DFT results

At the PET-MAD-S 1.6 (machine-learned potential) level, K2LiF3 (No. 15) (remark: doubtful: the cell and its end members may not have kept one structure) shows an energy of mixing from KF and LiF in the Fm-3m structure of 118.3 meV/atom.